{"compound": "IrAl", "space_group": "Pm-3m", "system": "Hf migration by the vacancy mechanism, on Al's site, paired with a vacancy of Al", "method": "optB86b-vdW on r²SCAN geometries", "remark": "not checked against measurements", "vacancy–solute binding energy, positive for attraction [eV]": 0.12}
{"compound": "5-layer stack of InSe in AbbA CaaC BccB CaaC AbbA stacking", "system": "site letters run upward through the stack, cations lowercase and anions uppercase", "method": "optB86b-vdW", "remark": "not checked against measurements; sensitive to the choice of valence shells", "binding energy per interface between layers [meV/Å^2]": 18.83}
{"compound": "wurtzite GaN", "space_group": "No. 186", "system": "Mn–S defect pair (Mn_Ga–S_N), global-minimum configuration found for each charge state", "method": "HSE06", "remark": "the pair may not be bound; not checked against measurements", "relaxation volume ΔV_rel of the +2 charge state, Fermi energy at the valence band edge [Å3]": 12.3, "ΔV_rel (q = +2, EF = EC) [Å3]": 24.5, "dE_f/dε_∥ ((001) biaxial strain, tension positive, charge state +2, EF = E_VBM) [meV/%]": -322, "strain sensitivity of the defect formation energy under [100] uniaxial tensile stress, signed minimum over orientations (q = +2, Fermi level at VBM) [meV/%]": -131, "formation energy change per unit tensile strain under [100] uniaxial stress, highest value over orientations, q = +2, EF at the valence band maximum [meV/%]": -66}
{"compound": "the aqueous equilibrium [Ru(C6H5N3)(H2O)5]³⁺ + C6H5N3 ⇌ [Ru(C6H5N3)2(H2O)4]³⁺ + H2O", "system": "ligand, in any protonation state: benzotriazole", "method": "PBE0-D3(BJ)/SMD//B3LYP-D4 with 12 explicit outer waters", "remark": "the same calculation in ωB97M-V/SMD missed its lab check; the method's mean absolute error on like measurements is 3.3 log units; a structure keeps a stray imaginary mode", "decadic logarithm of the complexation constant at 25 °C": 7.6}
{"compound": "amorphous In-Ga-O with In:Ga = 1:2", "system": "O atom (neighbours Ga at 1.88 Å (which has 4 O), Ga at 2.01 Å (5 O), In at 2.16 Å (5 O), In at 2.45 Å (5 O); 1.63 Å from the defect) at an O vacancy (charge +2; the missing O was bonded to 2 In and 1 Ga; nearest metals In at 2.1 Å, Ga at 2.2 Å, In at 2.5 Å, In at 2.9 Å and In at 3.1 Å), 1 eV line broadening, absolute energy scale set by the measured peak of ZnO", "method": "r²SCAN with a full core hole", "remark": "not checked against measurements; a learned potential made the glass; includes a lasting rearrangement of the glass", "O K-edge XAS cross section at the maximum of the sole peak [Mb]": 1.26}
{"compound": "H2O2-mediated oxidation of the silicon model compound SiH(SiH3)2–H at the Si–H bond in aqueous solution", "system": "1 extra explicit H2O, 1 M etchant, multistep oxidation", "method": "ωB97M-V/SMD//B3LYP-D4", "remark": "this method missed its lab check", "ΔE‡_elec(gas) contribution to ΔG‡ (25 °C) [kJ/mol]": 152.2, "continuum solvation correction ΔΔG_solv to the free-energy barrier at 25 °C [kJ/mol]": -40.0, "ZPE contribution to ΔG‡ at 25 °C [kJ/mol]": -1.8, "ΔH_therm contribution to ΔG‡(25 °C) [kJ/mol]": 0.2, "entropy term (-TΔS) of the free energy barrier at 25 °C [kJ/mol]": 44.0}
{"compound": "rearranged form of amorphous HfO2 with F, then modified (added HF: 1.7 per nm²)", "system": "recoil ejection of HfF5 from the surface, kick along the outward normal to the group HfF5 as a whole with ligands that it shared with its neighbours, which has 1 Hf-O and 4 F-Hf bonds to the surface and whose Hf lies 1.84 Å below the highest atom, 1.19 nm² cell at 0 K", "method": "r²SCAN", "remark": "a learned potential made the glass", "bond length d_Hf–O to the substrate before the impulse [Å]": 1.95, "⟨d(F-Hf)⟩ to the surface before the kick [Å]": 2.15, "average intra-group Hf-F bond length before the kick [Å]": 2.05, "total QTAIM charge of the group prior to recoil [e]": -0.95, "Bader partial charge on the recoil hafnium atom before it is kicked [e]": 2.71, "average QTAIM charge of the Hf atoms directly bonded to it before the impulse [e]": 2.68}
{"compound": "Ia-3 In2O3 with 9.5×10²⁰ B atoms/cm³ occupying 3.12% of the In positions", "system": "periodic neutral impurity centers of point group 1, first coordination shell of 6 O, pristine r2SCAN lattice vectors, non-SOC calculation", "method": "TASK on r²SCAN geometries", "remark": "the same calculation in HSE06 missed its lab check; another form is close in energy, and other methods may prefer it; other states lie between the host-like edges", "calculated doping-induced change in the separation of the host-like conduction and valence band edges [eV]": 0.012}
{"compound": "zircon-type HfSiO4", "system": "N–vacancy defect pair (N_O–V_O), global-minimum configuration found for each charge state", "method": "HSE06", "remark": "not checked against measurements", "relaxation volume ΔV_rel of the -1 charge state, Fermi energy at the valence band edge [Å3]": -0.5, "ΔV_rel (q = -1, EF = EC) [Å3]": -4.5, "dE_f/dε_∥ ((001) biaxial strain, tension positive, charge state -1, EF = E_VBM) [meV/%]": -6, "strain sensitivity of the defect formation energy under [100] uniaxial tensile stress, signed minimum over orientations (q = -1, Fermi level at VBM) [meV/%]": -10, "formation energy change per unit tensile strain under [100] uniaxial stress, highest value over orientations, q = -1, EF at the valence band maximum [meV/%]": 5}
{"compound": "amorphous In-Ga-Zn-O (In:Ga:Zn = 3:2:1)", "system": "In atom (bonded to 5 O; to 6 O without the defect; 2.78 Å from the defect) at an O vacancy with one H 6.8 Å away (charge +1; as H on metal; the missing O was bonded to 2 In, 1 Ga and 1 Zn; the metals nearest to the vacant site are Zn at 1.9 Å, In at 1.9 Å, Ga at 2.3 Å, In at 2.5 Å and In at 3.4 Å)", "method": "r²SCAN", "remark": "not checked against measurements; a learned potential made the glass; includes a lasting rearrangement of the glass; without the cell's charged background, about 0.2 eV higher per unit of positive charge; with the core hole its sign may differ", "In 1s XPS binding energy shift (initial-state approximation) referenced to the mean of all In sites in the defect-free film [eV]": 0.26, "ΔEB(In 1s, initial state) with respect to the same site in the defect-free cell [eV]": -0.14}
{"compound": "reaction Cu(hfac)(cod)* → Cu(cod)* + hfac* on Al-terminated θ-CuAl2(001) precovered with 21.9 Cu per nm²", "system": "1.83 nm² cell, cod: 1,5-cyclooctadiene, hfac: hexafluoroacetylacetonate", "method": "r²SCAN+rVV10//rev-vdW-DF2", "remark": "the same calculation in rev-vdW-DF2 missed its lab check on clean surfaces' barriers; the surface itself rearranges; the layer rearranges into a lower form than its reference; an adsorbed state may be short-lived; it may split as it lands; the saddle has no imaginary mode on a rigid slab; counts from the reactant's rearranged layer; the layer is metastable; an earlier saddle may be higher; the top lies below the separated reactants or products", "ETS − EIS, with the adsorbed reactant as initial state [eV]": -0.02}
{"compound": "bare W(110) slab", "system": "C atom (bonded to H and 2 C, and to 3 W of the surface) of intact adsorbed Pt(MeCp)Me3, surface concentration Γ = 0.88 nm⁻²", "method": "PBEsol ΔSCF on r²SCAN+rVV10 geometries", "remark": "its lab check passed, but had no case like this; partly dissociated, with a bond stretched by over 18%; at best metastable, as a reacted form is lower", "BE(C 1s) relative to the Fermi edge with single-line experimental calibration [eV]": 284.70}
{"compound": "(001)-oriented polar orthorhombic Hf0.5Zr0.5O2 (space group Pca2_1) between short-circuited (110)-oriented molybdenum electrodes", "system": "8 cation planes thick, ordered alloy, bcc Mo strained to fit the film, abrupt single-domain model, polarization counted from cubic fluorite, with Nb in place of the metal of the electrode's first plane at its top interface, at the bottom electrode", "method": "RPBE on r²SCAN+rVV10 geometries", "remark": "the same calculation in r2SCAN+rVV10 missed its lab check; includes any change in the interface's bonding", "n-type Schottky barrier for P away from the electrode relative to P toward it [eV]": -0.07}
{"compound": "AlCl3* → AlCl2* + Cl* on the Al-terminated Al3Ta(110) surface with 3.6 N(CH3)2/nm² preadsorbed", "system": "A = 1.4 nm²", "method": "harmonic transition-state theory on r²SCAN+rVV10//rev-vdW-DF2", "remark": "the same calculation in rev-vdW-DF2 missed its lab check on clean surfaces' barriers; no saddle, and the path may rise further; may be too fast, as any rise to the separated fragments isn't counted", "200 °C forward rate constant, log10(k/s⁻¹)": 2.5, "300 °C forward rate constant, log10(k/s⁻¹)": 4.2, "400 °C forward rate constant, log10(k/s⁻¹)": 5.5, "base-10 logarithm of the reaction probability per incident gas molecule at 300 °C, if not blocked by the layer": 0.0}
{"compound": "gas-phase oxidative addition of CH3CH2I to Ir(CH2CHCH2)(CO)3 to form Ir(CH2CHCH2)(C2H5)I(CO)3", "method": "r²SCAN-D4//ωB97X-D3(BJ)", "remark": "the same calculation in ωB97M-V missed its lab check on activation energies; backside and radical paths weren't searched", "enthalpy of activation at 298 K (singlet pathway, from separated reactants) [kJ/mol]": 150.7}
{"compound": "α-cristobalite SiO2(101) with 4.9 single silanols per nm²", "system": "reaction O-Ge(OMe)3* + H2O → O-Ge(OH)(OMe)2* + MeOH (co-reactant's ligand exchange; following O-H* + Ge(OMe)4 → O-Ge(OMe)3* + MeOH; the grafted Ge is bonded to one O of the surface), 1.63 nm² cell", "method": "r²SCAN+rVV10", "ZPE contribution to Ea (from the adsorbed state) [eV]": -0.01, "ZPE correction to the TS energy (relative to separated reactants) [eV]": 0.11, "zero-point correction to the adsorption energy of the unreacted molecule [eV]": 0.12, "ΔZPE (separated reactants → separated products) [eV]": 0.06}